With r2SCAN, we obtain for Al substituting for Cu at the coincidence interface of Al-terminated θ-CuAl2(001) with N-terminated WC-type TaN(0001) (preferred site, one antisite defect in every 1.08 nm², 3:15 surface cells coincident, 15° twist, TaN lattice strained by 0.1% and -3.7%) (remark: an idealized interface, with no sites tried inside the TaN) a nearest-neighbour Al-Cu distance of the antisite atom of 2.42 angstrom, a nearest-neighbour Al-Al distance of the antisite atom of 2.59 angstrom and a Voronoi volume of the Al antisite of 14.9 Å^3.